tetragonal WSi2 [I4/mmm, no. 139], +2% uniaxial strain along [001], other dimensions held by GGA-PBEsol -> lowest zone-centre optic mode frequency (negative when imaginary) 257.9 cm⁻¹